We ran rev-vdW-DF2 on solid Y(bipy)(C6H9O2)3 (C6H9O2 has SMILES CCC(=O)C=C(C)[O-]) (molecular crystal, sp. gr. P21/c, Z(primitive) = 4, assumed isotypic with the Er analogue) and found that its Y-O bond length (avg.) is 2.325 Å, its Y-N bond length (avg.) is 2.568 Å, its min. intermol. O-H dist. is 2.27 Å, its min. intermol. C-H dist. is 2.61 Å and its min. intermol. H-H dist. is 2.10 Å.